DFT-HSE06 run on YAg₃Co₄O₁₂ [Im3̄] finished: calculated smallest valence-to-conduction band separation at the same k-point = 2.63 eV, calculated E_gap with SO coupling = 2.59 eV
r²SCAN+U run on Ca2NiTaO6 [P21/m] finished: Ni local moment = 1.28 Bohr magnetons